Simulation summary

Ca2MgWO6 [P21/c] by r2SCAN -> bulk modulus 150 GPa